Calculated properties

Ga2SeS (space group P3m1), P3m1 order with 33% unlike pairs by PBE+D3(BJ) → energy relative to the P-6m2 order with 33% unlike pairs -0.566 meV/atom